Simulation summary

formula & system & method & magnitude of the imaginary wavenumber [cm^-1] & Hirshfeld fragment charge (first reactant) [e] \\
\hline
transition state of the gas-phase ligand exchange Ir(hfac)(CO)2 + SiH2Cl2 → IrCl(CO)2 + SiH2ClOC(CF3)(CHC(CF3)(O)) & singlet path; hfac: hexafluoroacetylacetonate & ωB97X-D3(BJ) & 60 & 0.09 \\